First-principles data

Ca₂RuO₅ (P2₁/c); HSE06 (remark: the magnetic order is undecided); maximum magnetic moment on an individual atom 1.00 Bohr magnetons; μ_0M_s 0.23 T; magnetic energy difference ΔE = E_other − E_FM (lowest-energy other order) 0.0 meV per magnetic atom
Ca3Ru (R-3m); r2SCAN; ΔH_f 0.1 eV/atom
Sn₃Ge₅ (I4̄2m); r2SCAN; net spin moment 0.0 Bohr magnetons per atom
BiCu(CO₃)₂ (P2₁/c); r²SCAN+rVV10; net spin moment 0.0 Bohr magnetons per atom
Y₂Zn₂TaN₅ (R3̄m); r2SCAN; volume 13 A^3/atom
SnVO₂ (Pc); r²SCAN+U+rVV10; volume 14 A^3/atom
Th₂TaOs₅B₂O₂ (I4/mmm); r2SCAN; G 86 GPa; elastic modulus 228 GPa
Li₃CaV₃O₃H₉F₂₃ (P3); the Bethe-Salpeter equation (on r²SCAN's bands); lowest singlet exciton binding energy from the Bethe–Salpeter equation 5.054 eV; energy separation from S_1 to the first bright excitonic state 1708 meV; energy difference ΔE between the first non-dark singlet state and the lowest singlet state 1703 meV; total oscillator strength density of the lowest-lying bright exciton 0.13 per nm³; f_osc (first bright exciton, optimal polarization) 0.4 per nm³; ΔE_ST 204.8 meV
CaCu₃Re₄O₁₂ (Im3̄); r²SCAN+U; stabilisation energy of the lowest-energy order found (collinear or non-collinear) with respect to the candidate's own magnetic order 0.0 meV per magnetic atom; energy gain of noncollinear order at fixed geometry 0.0 meV per magnetic atom; stabilisation energy of non-collinear magnetic order with respect to the lowest-energy collinear order 0.0 meV per magnetic atom; stabilisation energy of non-coplanar magnetic order with respect to the lowest-energy planar or collinear order 0.0 meV per magnetic atom; stabilisation of the most favourable collinear or non-collinear magnetic structure with respect to FM 152 meV per magnetic atom; magnetization allowing for noncollinear spins 0.00 T
Na₄Fe₃AlO₈ (P1); r²SCAN+U; volume 13 A^3/atom
Ti₂WB₂C₂ (P6̄m2); r2SCAN; D_calc 8.12 g/cm³; decomposition energy ΔE_d (compound minus competing phases) 113 meV atom⁻¹; E_coh 7.13 eV/atom; DOS at the Fermi level 0.54 per eV per atom
YMn₂GaZr₂N₆ (Cm); HSE06; calculated E_g (direct) 3.15 eV
Nb7Ge (P4/mmm); r2SCAN; net spin moment 0.0 Bohr magnetons per atom
Cr₂MoO₆ (Pbcn); r²SCAN+U; volume 10 A^3/atom
AgAuIn2Te4 (P-42m); r2SCAN; G 9 GPa; elastic modulus 24 GPa
KW₄O₁₂ (Im3̄m); r2SCAN; net spin moment 0.0 Bohr magnetons per atom
Ta₄Mo₂Fe₇ (R3̄m); r2SCAN; maximum magnetic moment on an individual atom 2.59 Bohr magnetons; μ_0M_s 0.00 T; magnitude of the spin polarisation P at the Fermi energy 0.00 %; magnetic energy difference ΔE = E_other − E_FM (lowest-energy other order) -36 meV per magnetic atom
Y₂VO₅ (C2/c); r²SCAN+U; D_calc 4.57 g/cm³; decomposition energy ΔE_d (compound minus competing phases) 68 meV atom⁻¹
TiMoCo2Si2 (I-42d); r²SCAN+rVV10; G 119 GPa; elastic modulus 300 GPa
Ti2Te3 (Pbcn); r²SCAN+rVV10; net spin moment 0.4 Bohr magnetons per atom
In₄B (C2/m); r2SCAN; D_calc 6.97 g/cm³; E_coh 3.10 eV/atom; DOS at the Fermi level 0.36 per eV per atom
monoclinic GeP; r2SCAN; D_calc 3.78 g/cm³; decomposition energy ΔE_d (compound minus competing phases) -13 meV atom⁻¹; E_coh 3.66 eV/atom [measured: GeP (tetragonal high-pressure phase (distorted NaCl), quenched, I4mm): density = 4.9 g/cm³ (X-ray density)]
SrZn₂Sn₂ (P2₁/m); r2SCAN; volume 24 A^3/atom
YB (Cmcm); r2SCAN; volume 18 A^3/atom